Computed values

* cubic Na5Cd12In12 (I-43m): r²SCAN formation energy -0.11 eV/atom
* trigonal CaMgAl4C4 (P-3m1): a fit to the RPA's screening (on r2SCAN's bands) inverse range of the screening 1.33 Å⁻¹
* hexagonal Pd2Be17 (P-6m2): r²SCAN formation energy -0.13 eV/atom
* rhombohedral ZrTaC2(10-14) (R-3m): r²SCAN surface energy 1.67 J/m2